Q: What does PET-MAD-S 1.6+D3(BJ) (machine-learned potential) give for monoclinic ordered Sc₀.₈Ga₀.₂N [C2/m, #12]?
A: The K_0 is 208 GPa.

Task: estimate the MACE-MPA-0 (machine-learned potential) result for rhombohedral HfCaAs₂ [R3̄m, #166] ((0001) biaxial strain, ε = +0.5%).
Answer: strain energy per atom 0.480 meV per atom and half-trace of the in-plane stress tensor (compression negative) 0.667 GPa

Q: What does BLYP give for rhombohedral Mo₃W₂Nb₂ [R3m, #160]?
A: The computed VBM–CBM gap is 0.00 eV.

Q: What does PET-OMat-S+D3(BJ) (machine-learned potential) give for rock salt calcium selenide [Fm3̄m, #225] (ε = +1.5% along [110], all other strain components zero)?
A: The strain energy per atom is 1.679 meV per atom and the axial stress under uniaxial loading (tensile positive) is 1.380 GPa.